Calculated properties

Crystal & Space group & Theory & Result \\
\hline
C10H10F6N2PPd & P-1 & r2SCAN+rVV10 & electrons per atom (filled shells, N 2p) 3.6; band centre from the valence band top (filled shells, N 2p) -5.61 eV; electrons per atom (filled shells, H 1s) 0.6; band centre from the valence band top (filled shells, H 1s) -6.61 eV; electrons per atom (filled shells, Pd 4d) 8.9; band centre from the valence band top (filled shells, Pd 4d) -1.92 eV \\
CsZnMoF6 & Imma & r2SCAN+U & electrons per atom (filled shells, Cs 5p) 6.0; band centre from the valence band top (filled shells, Cs 5p) -7.34 eV; electrons per atom (filled shells, Zn 3d) 10; band centre from the valence band top (filled shells, Zn 3d) -4.20 eV; electrons per atom (filled shells, Mo 4d) 3.8; band centre from the valence band top (filled shells, Mo 4d) -2.63 eV \\
orthorhombic BaCu(PO$_{4}$)Cl & P2$_{1}$2$_{1}$2$_{1}$, orthorhombic & r2SCAN+U & electrons per atom (filled shells, Ba 5p) 6.0; band centre from the valence band top (filled shells, Ba 5p) -10.40 eV; electrons per atom (filled shells, Cu 3d) 9.2; band centre from the valence band top (filled shells, Cu 3d) -3.37 eV; electrons per atom (filled shells, P 3p) 1.0; band centre from the valence band top (filled shells, P 3p) -5.41 eV \\
RhGaSb & F-43m & DFT (r2SCAN) & electrons per atom (filled shells, Rh 4d) 8.5; band centre from the Fermi level (filled shells, Rh 4d) -2.75 eV; electrons per atom (filled shells, Ga 4s) 1.2; band centre from the Fermi level (filled shells, Ga 4s) -6.42 eV; electrons per atom (filled shells, Ga 4p) 2.0; electrons per atom (filled shells, Sb 5s) 1.5 \\
monoclinic YCu$_{11}$Al intermetallic & C2/m, monoclinic & DFT (r2SCAN) & electrons per atom (filled shells, Y 4d) 2.2; band centre from the Fermi level (filled shells, Y 4d) -2.90 eV; electrons per atom (filled shells, Cu 3d) 9.8; band centre from the Fermi level (filled shells, Cu 3d) -3.19 eV; electrons per atom (filled shells, Al 3p) 2.9; band centre from the Fermi level (filled shells, Al 3p) -3.75 eV \\
hexagonal Zr$_{2}$CoGa$_{3}$ intermetallic & P6$_{3}$/mmc, hexagonal & DFT (r2SCAN) & electrons per atom (filled shells, Zr 4d) 3.1; band centre from the Fermi level (filled shells, Zr 4d) -1.87 eV; electrons per atom (filled shells, Co 3d) 7.8; band centre from the Fermi level (filled shells, Co 3d) -1.97 eV; electrons per atom (filled shells, Ga 4s) 1.0; band centre from the Fermi level (filled shells, Ga 4s) -7.12 eV \\
monoclinic C$_{12}$H$_{8}$Cl$_{2}$MnN$_{4}$ & P2$_{1}$/c, monoclinic & r2SCAN+rVV10 & electrons per atom (filled shells, Mn 3d) 5.2; band centre from the valence band top (filled shells, Mn 3d) -1.99 eV; electrons per atom (filled shells, C 2p) 2.4; band centre from the valence band top (filled shells, C 2p) -5.74 eV; electrons per atom (filled shells, N 2p) 3.4; band centre from the valence band top (filled shells, N 2p) -4.49 eV \\
monoclinic Li$_{2}$In$_{2}$Se$_{3}$S & C2, monoclinic & r2SCAN+rVV10 & electrons per atom (filled shells, In 5s) 1.0; band centre from the valence band top (filled shells, In 5s) -5.59 eV; electrons per atom (filled shells, In 5p) 1.5; electrons per atom (filled shells, Se 4p) 4.8; band centre from the valence band top (filled shells, Se 4p) -1.57 eV; electrons per atom (filled shells, S 3p) 4.9 \\